At the r2SCAN+rVV10 level, Rb$_4$InGe$_3$Br$_{12}$ (Im$\bar{3}$m, cubic) shows an ε′(633 nm) of 8.2 and an imaginary permittivity ε″ at 633 nm of 1.3.
At the r2SCAN level, Rh$_2$TaGa (I4/mmm, tetragonal) shows a mean Bader basin volume V$_{Bader}$ of Rh of 16.7 Å^3, a mean Bader basin volume V$_{Bader}$ of Ta of 12.8 Å^3 and a mean Bader basin volume V$_{Bader}$ of Ga of 12.4 Å^3.
According to r2SCAN+rVV10 shifted to the HSE06 gap, CuPS4 (C2/c) has a refractive index along the c axis at 589 nm of 2.61, a b-axis refractive index at 589 nm of 2.83 and a refractive index at 589 nm normal to the bc plane of 4.01.
According to r2SCAN, Tl$_3$Sc$_2$SbS$_6$ (C2/m, monoclinic) has a stiffness coefficient c$_{46}$ of 12.0 GPa.
According to r2SCAN+rVV10, UHSe$_2$ (R3m, rhombohedral) has a first-neighbor distance r(U–H) of 2.20 angstrom and a first-neighbor distance r(U–Se) of 2.82 angstrom.
According to r2SCAN+rVV10, Rb$_2$BaThSe$_4$ (P2/m, monoclinic) has a magnitude of e²qQ/h at the Th site of 1436 MHz and a Th NQR frequency ν$_{NQR}$ (highest line) of 382 MHz.
According to r2SCAN+rVV10, C$_{10}$H$_8$Cl$_2$N$_2$S$_2$Sn (C2/c, monoclinic) has a volume per atom of 13 Å3/atom.
At the r2SCAN+rVV10 level, PdCs₂I₂Cl₄ (I4/mmm) shows an energy separation between the two highest valence bands of 0.00 eV.
According to r2SCAN, La$_3$Au$_2$Ga$_3$ (Cmcm, orthorhombic) has a La 5d partial density of states at the Fermi level per eV per La atom of 0.86, a La 4f partial density of states at the Fermi level per eV per La atom of 0.13, an Au 5d partial density of states at the Fermi level per eV per Au atom of 0.11, a Ga 4s partial density of states at the Fermi level per eV per Ga atom of 0.020 and a Ga 4p partial density of states at the Fermi level per eV per Ga atom of 0.77.
At the r2SCAN level, ordered Zr$_{0.5}$Ti$_{0.5}$Cr$_2$ (P$\bar{3}$m1, trigonal) shows a logarithmic derivative of the magnetic moment with respect to volume of 8.36 and a bulk modulus B of 120 GPa.
According to r2SCAN, YZnIn$_6$ (P4/mmm, tetragonal) has a ρλ product along the least favorable axis of 12.4 ×10⁻¹⁶ Ω m².
At the r2SCAN level, Bi$_2$ZnO$_6$ (P4$_2$/mnm, tetragonal) shows an incompressibility of 148 GPa.